formula & space group & case & theory & remark & result \\
\hline
CoSi & No. 198 & Sb dopant on a Co site (Sb_Co) & RPBE & not checked against measurements; may not be converged with the cell's size & relative formation energy of Sb (most stable site = 0) under extreme Co-rich conditions, at which a native defect forms at no energy cost 5.05 eV; relative formation energy of Sb (most stable site = 0) under extreme Si-rich conditions, at which a native defect forms at no energy cost 1.60 eV; formation energy relative to the most stable Sb site, at the midpoint of the chemical potential range 3.33 eV \\
NiSi & Pnma & Sb on Si's site & PBEsol & not checked against measurements & relative formation energy of Sb (most stable site = 0) under extreme Ni-rich conditions, at which a native defect forms at no energy cost 0.00 eV; relative formation energy of Sb (most stable site = 0) under extreme Si-rich conditions, at which a native defect forms at no energy cost 0.00 eV; formation energy relative to the most stable Sb site, at the midpoint of the chemical potential range 0.00 eV \\